* thermal ALD of NbSi2 on Si-terminated NbSi2(10-12) from NbCp(CO)4, then SiH2I2, doses: 10 Pa for 2 s then 100 Pa for 10 s, with 5 s purges: a mean-field microkinetic model on RPBE//rev-vdW-DF2 (worse than guessing on published processes) (remark: this model missed its lab check; the model has no sink for the precursor's carbon, so any that stays limits growth; saturation is unsure, as dense layers rebuild the surface; no growth of NbSi2; that may be false, as this functional puts deposition too far uphill) net Nb deposition per ALD cycle at 400 °C 0.00 atoms/nm², net Si deposition per ALD cycle at 400 °C 0.00 atoms/nm²